DFT results

SiH2Cl2 adsorbed on Si-terminated CoSi2(111) precovered with 2.7 Me-amd per nm² (1.49 nm² cell, Me-amd: N,N'-dimethylacetamidinate) was studied in r2SCAN+rVV10//rev-vdW-DF2 (remark: the same calculation in rev-vdW-DF2 missed its lab check on clean surfaces; the layer has a lower arrangement that the search missed; the clean surface's cell may differ in width), where its change in adsorption energy from the clean surface (positive if weaker) equals -0.25 eV.
SiH$_{2}$I$_{2}$ on the Ni/Si-terminated (111) surface of NiSi at an initial I coverage of 5.2 atoms nm⁻² (slab cell with a surface area of 1.16 nm²) was studied in rev-vdW-DF2 (remark: this method missed its lab check on clean surfaces; it may split as it lands; an adsorbed state may be short-lived; it binds differently on the clean surface), where its change in adsorption energy from the clean surface (positive if weaker) equals 0.26 eV.